orthorhombic LaZr2Al [Cmcm] | r²SCAN+SOC | density of states within about 0.2 eV of the Fermi level 1.139 states/eV per atom